| Formula | Space group | Functional | Theoretical energy band gap [eV] |
|---|---|---|---|
| SrSiF6 (strontium hexafluorosilicate) | R-3m | r2SCAN+U | 8.7 |